WN [P6_3mc] by PBEsol → density of states within about 0.4 eV of the Fermi level 0.389 states/eV per atom